DFT results

Crystal	Space group	Functional	Result
VTaO5	Pnma	r2SCAN meta-GGA	electron effective mass along the c axis 0.65 m_0; electron effective mass me* along the a direction 0.71 m_0; effective mass of electrons along the crystallographic b axis 1.1 m_0
Ga7Li2	Cm	r2SCAN meta-GGA	electron effective mass me* along the a direction 0.16 m_0; effective mass of electrons along the crystallographic b axis 0.31 m_0; effective electron mass along c* 0.61 m_0
ZnGdTlS3	Cmcm	r²SCAN+rVV10	electron effective mass me* along the a direction 1.4 m_0; effective mass of electrons along the crystallographic b axis 3.0 m_0; electron effective mass along the c axis 3.1 m_0
ordered NaInSe1.5S0.5	C2	r²SCAN+rVV10	electron effective mass me* at 11° from a 0.25 m_0; electron effective mass perpendicular to that direction 0.26 m_0
La2SiO4(CN2)	P-1	r2SCAN meta-GGA	electron mass 12° off the [011] direction 5.2 m_0; electron mass 16° off the [1−11] direction 14 m_0; electron mass 7° off the [10−1] direction 20 m_0
KCN	R3m	r2SCAN meta-GGA	conduction-band effective mass parallel to the ab plane 1.2 m_0; electron effective mass along the c axis 0.81 m_0
LiH2SI	Pmma	r²SCAN+rVV10	electron effective mass along the c axis 0.25 m_0; effective mass of electrons along the crystallographic b axis 0.65 m_0; electron effective mass me* along the a direction 1.8 m_0
InAs3O9	Cc	r2SCAN meta-GGA	effective mass of electrons along the crystallographic b axis 0.47 m_0; electron effective mass me* at 14° from a 0.48 m_0; electron mass 14° off the ab-plane normal 0.51 m_0
BaNiS2O8	C2/m	r²SCAN+U	effective mass of electrons along the crystallographic b axis 32 m_0; [10−1]-direction electron mass 49 m_0
FeNa3K3Cl8	C2/m	r²SCAN+U+rVV10	conduction-band effective mass at 6° from the c axis 17 m_0; effective mass of electrons along the crystallographic b axis 32 m_0; effective electron mass at 6° to the a* axis 44 m_0
UAc3K3S8	R-3m	r²SCAN+rVV10	conduction-band effective mass parallel to the ab plane 21 m_0
C4H9B5La2O15	Cc	r²SCAN+rVV10	electron effective mass along the c axis 4.6 m_0